[MACE-MPA-0 (machine-learned potential)] cubic TiTaFePt (#216), at the lattice parameters of TiTaFeCo: C11 = 264.4 GPa, C12 = 336.5 GPa, C44 = 71.30 GPa
[DFT (r2SCAN)] TaCo6Ti5 (Cmmm), at 10 GPa (remark: doubtful): net magnetization = 0.53 μB per atom
[HISS] cubic RhAg7 (#225): cell volume per atom = 17.0 A^3/atom
[r2SCAN+SOC] orthorhombic RePd5 (#65), +2.4% equibiaxial strain in (001): cell volume per atom = 15.0 A^3/atom